Formula  Symmetry  System  Theory  Distance from hydrogen to the furthest atom in its first coordination sphere [Å]  Relative change in volume ΔV/V<sub>0</sub> [%]
C20H16Br2  P-1  at 3 GPa  HSE06+D3  1.083  -15.60